DFT results

r2SCAN+rVV10 predicts that layered hexagonal (held flat) AlN with Lu on 8.33% of the cation sites (clamped to the wurtzite phase's (0001) plane at -1% biaxial strain, one quasi-random Al44Lu4N48 cell) has a mean Bader charge of Al of 2.52 e, a mean Bader charge of Lu of 1.89 e and a mean Bader charge of N of -2.47 e.

transition-state theory on r2SCAN+rVV10 gives the reaction N-[C3H7Cl2Si]* + HfCp(NMe2)3 → N-Hf(C5H5)(NMe2)2* + [C3H7Cl2Si]NMe2 (HfCp(NMe2)3 = (cyclopentadienyl)tris(dimethylamido)hafnium) at a full inhibitor layer of trichloro(propyl)silane (bound by Si(nPr)Cl3 + H* → SiC3H7Cl2* + HCl; 2.6 per nm²), less one molecule per cell, on amorphous Si$_3$N$_4$ surface with 4.3 NH$_2$ nm⁻² and 4.3 NH nm⁻² (at a gas pressure of 10 Pa, in a 1.16 nm² simulation cell) (remark: not checked against measurements; from a constrained structure, not a true saddle; its edge-sharing tetrahedra may be unusually reactive; one patch of a glass that a learned potential made; the slab has a lower form; with estimated vibrations) a log10 of the prefactor of the reaction from the adsorbed state in s⁻¹ (250 °C) of 8.4 and a log10 of the rate constant of the reaction from the adsorbed state in s⁻¹ (250 °C) of -28.4.

r2SCAN predicts that an In atom (bonded to 5 O; to 6 O without the defect; 2.85 Å from the defect) at interstitial H (charge +1; as a hydroxyl; nearest metals Zn at 2.4 Å, Ga at 2.5 Å, In at 2.6 Å, In at 2.9 Å and Ga at 3.0 Å) in non-crystalline In–Ga–Zn oxide with [In]:[Ga]:[Zn] = 3:2:1 (remark: such values missed their lab check, which had only other elements; a learned potential made the glass) has a quadrupole coupling C_Q of ¹¹⁵In of 190 MHz and a field-gradient asymmetry η of 0.36.

r2SCAN gives the CTB on (111) in In1 P1 in F$\bar{4}$3m, cubic (rotational twin, free-electron concentration 10×10²⁰ cm⁻³) an expansion normal to the fault of -0.001 Å.

r2SCAN gives a Zn atom (neighbours O at 1.84, 1.92 and 1.93 Å; nearest metal Ga at 3.06 Å; 2.03 Å from the defect) at an O vacancy (charge +1; the missing O was bonded to 1 In, 1 Ga and 1 Zn; nearest metals Ga at 1.9 Å, Zn at 2.0 Å, In at 2.9 Å, Ga at 3.1 Å and Ga at 3.2 Å) in non-crystalline In–Ga–Zn oxide with [In]:[Ga]:[Zn] = 1:2:1 (remark: a learned potential made the glass; this form is never the stable one in HSE06) a net s spin on the atom (in its PAW sphere) of 0.010 electrons, a net p spin on the atom (in its PAW sphere) of 0.024 electrons and a net d spin on the atom (in its PAW sphere) of 0.015 electrons.

LDA gives perovskite SrTiO3 with 1 Zn for Sr in 4 formula units (stress-free, space group Pm, pseudocubic axes a ≤ b ≤ c, single domain at 0 K and fixed strain) (remark: the same calculation in r2SCAN+rVV10 missed its lab check; the cell is polar, so this may be a frozen ferroelectric's response; omits the quantum motion that keeps real SrTiO3 non-polar) a permittivity between fields of ±1 MV/cm (along b) of 80.5, a polarization induced by 1 MV/cm (along b) of 7.04 μC/cm² and an energy density stored at 1 MV/cm (along b) of 3.38 J/cm³.

PBEsol with a finer k-mesh on r2SCAN+rVV10 geometries gives a shorted capacitor of polar (Pca21) HfO2 (001) between LaO-ended LaNiO3(001) electrodes (8 cation planes thick, cubic perovskite LaNiO3 strained to fit the film, abrupt single-domain model, polarization counted from cubic fluorite) (remark: the same calculation in r2SCAN+rVV10 missed its lab check; the electrode is strained by up to 6.6%; an electrode reconstructed; includes any change in the interface's bonding) a change in the electron barrier on polarization switching (pointing away from the electrode minus toward it) of 0.27 eV.

LDA gives polar orthorhombic (Pca21) Hf0.5Zr0.5O2 with Al on 12.5% of the cation sites, Ce on 6.25% of the cation sites and compensating vacancies on 3.12% of the O sites (stress-free, one quasi-random Hf13Zr13Al4Ce2O62 cell, single domain, axis 1 the long one and 3 along the polarization as counted from fluorite) (remark: not checked against measurements) a piezoelectric constant e33 of -2.16 C/m², a piezoelectric constant e31 of -0.51 C/m², a piezoelectric constant e32 of -2.17 C/m², a piezoelectric constant e15 of 0.09 C/m² and a piezoelectric constant e24 of 0.83 C/m².

LDA gives layered hexagonal (held flat) AlN with Dy on 8.33% of the cation sites (stress-free, one quasi-random Al44Dy4N48 cell) (remark: not checked against measurements) a lattice constant a of 3.335 Å and a lattice constant c of 4.204 Å.

r2SCAN+rVV10 gives the reaction O-H* + HfCp(NMe2)3 → O-Hf(NMe2)3* + CpH (HfCp(NMe2)3 = (cyclopentadienyl)tris(dimethylamido)hafnium) on amorphous HfO$_2$ with 6.7 OH/nm² (surface cell area 1.19 nm²) (remark: not checked against measurements; one patch of a glass that a learned potential made; other bonds change too) a reaction energy (from the separated reactants to the adsorbed products) of -0.88 eV, a reaction energy (from the separated reactants to the separated products) of -0.36 eV and a desorption energy of the gaseous product of 0.52 eV.

HSE06 on r2SCAN geometries predicts that an O atom (neighbours Ga at 1.83 Å (which has 3 O), Zn at 1.91 Å (5 O), Zn at 1.97 Å (4 O); 3.34 Å from the defect) at an O vacancy (charge +1; the missing O was bonded to 3 Ga; nearest metals Ga at 1.8 Å, Ga at 1.9 Å, Ga at 2.5 Å, Zn at 3.1 Å and Ga at 3.4 Å) in amorphous Ga-Zn oxide (Ga:Zn = 5:1) (remark: not checked against measurements; a learned potential made the glass; this form is never the stable one in HSE06) has an isotropic ¹⁷O hyperfine coupling of -43.5 MHz, a principal ¹⁷O hyperfine value (smallest in size) of -32.3 MHz, a principal ¹⁷O hyperfine value (middle in size) of -32.3 MHz and a principal ¹⁷O hyperfine value (largest in size) of -66.0 MHz.

r2SCAN+rVV10 predicts that the band of the twist of CH2 bonded to C and Si (mixed with the rock of CH3 bonded to C; the higher in wavenumber of 2 such; one mode per cell) at the reacting site after the step O-H* + Si(nPr)(OMe)3 → O-Si(nPr)(OMe)2* + MeOH on Q³ α-cristobalite SiO$_2$(101) surface (4.9 SiOH nm⁻²) (1.6 nm² surface cell) (remark: such values missed their lab check in r2SCAN+rVV10; the product may have lower forms) has a harmonic wavenumber of 1212 cm-1.

HSE06 gives nitrogen on the oxygen site (N$_{O}$) in tetragonal GeO$_2$ (in the q = -1 charge state) an on-site force constant of N (softest direction) of 7.5 eV/Å², an on-site force constant of N (intermediate direction) of 33.9 eV/Å² and an on-site force constant of N (stiffest direction) of 48.3 eV/Å².

r2SCAN+rVV10 gives BCl3 adsorbed on amorphous Al$_2$O$_3$ with 7.2 OH/nm² (surface cell area 1.11 nm²) (remark: includes a surface proton's move; one patch of a glass that a learned potential made; the slab has a lower form) a shortest distance from the molecule's B to the surface's O of 1.49 Å, a shortest distance from the molecule's Cl to the surface's H of 2.42 Å, an elongation of the molecule's most stretched B-Cl bond on adsorption of 8 % and a net Bader charge of the adsorbed molecule of -0.03 e.

PBEsol (partly with r2SCAN force constants) + T-matrix and Boltzmann transport predicts that a fluorine interstitial defect (F$_{i}$) in c-Si (charge state -1, free-carrier scattering neglected, defect concentration 1 × 10²⁰ cm⁻³) (remark: the same calculation in r2SCAN missed its lab check on dopants that give free carriers) has a lattice thermal conductivity at 200 K of 141 W/(m K), a lattice thermal conductivity at 400 K of 65.4 W/(m K) and a lattice thermal conductivity at 600 K of 43.1 W/(m K).

RPBE//rev-vdW-DF2 predicts that Mo(CO)₃(ads) → Mo(CO)₂(ads) + CO(ads) on Mo(110) has an activation barrier from the adsorbed reactant of 0.29 eV.

r2SCAN+rVV10 predicts that a free-standing (001) film of 12 cation layers cut from polar orthorhombic (Pca21) ZrO2 (polar axis c, 1×2 cell, with 1 × (O²⁻ added on the positive face and O²⁻ taken off on the negative face) per 53 Å² cell) (remark: not checked against measurements) has a mean bond length of O bound to 2 cations (at the polarization's negative face) of 2.01 Å, a mean Bader charge of O bound to 2 cations (at the polarization's negative face) of -1.25 e, a mean bond length of O bound to 3 cations (at the polarization's negative face) of 2.17 Å, a mean Bader charge of O bound to 3 cations (at the polarization's negative face) of -1.34 e, a mean bond length of O bound to 4 cations (at the polarization's negative face) of 2.23 Å and a mean Bader charge of O bound to 4 cations (at the polarization's negative face) of -1.39 e.

HSE06-D3(BJ)//r2SCAN+rVV10 predicts that the reaction RuCp2 → Ru(C5H5)* + C5H5* (RuCp2 = bis(cyclopentadienyl)ruthenium) on Cu$_2$O(100) with 5.6 bridging OH/nm² (model of native copper oxide) (surface cell area 1.43 nm²) (remark: not checked against measurements) has a reaction energy (from the separated reactants to the adsorbed products, with the surface annealed) of 1.84 eV.

HSE06 on r2SCAN geometries gives an O atom (neighbours Ga at 1.82 Å (which has 3 O), Ga at 1.88 Å (3 O), Zn at 2.01 Å (4 O); 2.4 Å from the defect) at an O vacancy holding one H (charge 0; as H on metal; the missing O was bonded to 1 In and 2 Ga; nearest metals Ga at 1.6 Å, In at 2.1 Å, Ga at 2.4 Å, In at 3.5 Å and Zn at 3.5 Å) in a-InGaZnO$_4$ (low density, 5.53 g/cc) (remark: a learned potential made the glass; this form is never the stable one in HSE06) a net s spin on the atom (in its PAW sphere) of 0.005 electrons and a net p spin on the atom (in its PAW sphere) of 0.053 electrons.

B2GP-PLYP-D3(BJ)//ωB97X-D3(BJ) gives electron-impact ion-pair formation from gas-phase AgCl(N$_2$) giving Ag(N$_2$)⁺ and Cl⁻ (remark: not checked against measurements) a thermochemical threshold energy at 0 K of 7.06 eV.

B2GP-PLYP-D3(BJ)//ωB97X-D3(BJ) predicts that gaseous BF3 (name: boron trifluoride) (remark: not checked against measurements; the ion is at best metastable) has an adiabatic electron affinity of -0.60 eV and an anion vertical detachment energy of 0.94 eV.

optB88-vdW//r2SCAN+rVV10 gives (1,3-cyclohexadiene)(p-cymene)ruthenium adsorbed on a full inhibitor layer of acetylacetone (enol) (bound by Hacac → C5H7O2* + ½ H2; 2.5 per nm²), less one molecule per cell, on bare Ru(0001) surface (surface cell area 1.57 nm²) (remark: not checked against measurements) a molecular adsorption energy (negative if bound) of -1.19 eV.

transition-state theory on rev-vdW-DF2//r2SCAN+rVV10 gives RuO4 adsorbed on a full inhibitor layer of CF3COOH (bound by CF3COOH → C2O2F3* + ½ H2; 5.6 per nm²), less one molecule per cell, on clean (100) surface of TiN (at a gas pressure of 10 Pa, in a 1.78 nm² simulation cell) (remark: not checked against measurements; with estimated vibrations) a log10 of the equilibrium fractional coverage by the intact molecule, ignoring reactions (250 °C) of 0.0.

r2SCAN+rVV10//rev-vdW-DF2 predicts that an Al(C$_2$H$_5$)$_3$ surface species on the mixed Al–Ni termination of NiAl(110) with cyclopentadienyl (Cp) preadsorbed at an areal density of 3.0 nm⁻² (supercell area of 1.64 nm²) (remark: the same calculation in rev-vdW-DF2 missed its lab check on clean surfaces) has an adsorption energy (negative if bound) of -1.07 eV.

r2SCAN with semicore states gives an O atom (bonded to 2 In and 1 Ga at 1.79 to 2.12 Å) in non-crystalline In–Ga–Zn oxide with [In]:[Ga]:[Zn] = 10:1:1 (pristine, quenched model 1) (remark: such values missed their lab check; a learned potential made the glass) a quadrupole coupling C_Q of ¹⁷O of 4.94 MHz.

r2SCAN-D4//ωB97X-D3(BJ) gives the gas-phase dissociation GaMe(NH2) → Ga(NH2) + CH3 (remark: not checked against measurements) a bond dissociation energy at 0 K of 1.11 eV.

harmonic transition-state theory on RPBE//rev-vdW-DF2 gives the reaction C2H4* → CH2CH* + H* on Si-terminated NiSi2(111) a log10 of the forward rate constant in s⁻¹ (200 °C) of -1.9, a log10 of the forward rate constant in s⁻¹ (300 °C) of 0.7, a log10 of the forward rate constant in s⁻¹ (400 °C) of 2.5, a log10 of the backward rate constant in s⁻¹ (300 °C, per site at unit coverages) of 1.9 and a log10 of the reaction probability per collision from the gas (300 °C) of -11.7.

HSE06+rVV10 on r2SCAN+rVV10 geometries gives one Ru atom on free-standing single-layer trigonal-prismatic (1H) MoS$_2$ with one top-face S vacancy, at 2% biaxial tensile strain (at its adsorption site for approach from above, sheet supercell of 80 atoms) a highest filled level relative to the vacuum (on the atom's side) of -6.03 eV and a lowest empty level relative to the vacuum (on the atom's side) of -4.46 eV.

PBEsol gives adsorbed atomic H on the (111) surface of Pt in Fm-3m (unreconstructed, with the B step (close-packed, with a triangular microfacet), on the vicinal (332) surface with terraces 12.8 Å wide, one H per 8.3 Å of step, with H at the step, bonded to 2 Pt of the step's edge and 1 Pt of the step's foot) a height above the unrelaxed step edge of -0.22 Å, an offset from the unrelaxed step edge towards the lower terrace of 0.90 Å and a shortest H-Pt distance of 1.83 Å.

rev-vdW-DF2 gives MoI2 in Cmce a shortest I-Mo distance of 2.788 Å and a shortest Mo-Mo distance of 2.666 Å.

harmonic transition-state theory on optB88-vdW//rev-vdW-DF2 gives P(CH$_3$)$_3$ ligand transfer from adsorbed Cu(P(CH$_3$)$_3$)(acac) to the Cu(111) surface leaving adsorbed Cu(acac) (acac: acetylacetonate) (remark: the same calculation in rev-vdW-DF2 missed its lab check on barriers) a log10 of the forward rate constant in s⁻¹ (200 °C) of 7.8, a log10 of the forward rate constant in s⁻¹ (300 °C) of 8.6, a log10 of the forward rate constant in s⁻¹ (400 °C) of 9.1, a log10 of the backward rate constant in s⁻¹ (300 °C, per site at unit coverages) of 8.7 and a log10 of the reaction probability per collision from the gas (300 °C) of 0.0.

B3LYP-D4/C-PCM gives the fourth transition state in the aqueous cleavage of the Si-N bond of Si(NH2)3-N(SiH3)2 (a cluster model of silicon nitride) by acid hydrolysis with H3O⁺ (3 further explicit waters, etchant at 1 mol/L, associative path; at this point: H transfer) a Si-N distance (bond to the leaving group) of 1.945 Å and a magnitude of the imaginary frequency of 214 cm-1.